Simulation summary

Calculations on Cd2 Se3 Zn1 (Imm2, orthorhombic) with at 0 K, r2SCAN yield a largest clamped electro-optic coefficient of 4.31 pm/V, a maximum clamped electro-optic figure of merit n³r/ε (ε along the field) of 7.23 pm/V and a largest product of refractive index cubed and clamped Pockels coefficient of 72.4 pm/V.
Calculations on the (10-14) surface plane of Ba1 C2 O6 Zn1 (R-3, rhombohedral) with r2SCAN meta-GGA yield an E_surf of 0.34 J m⁻².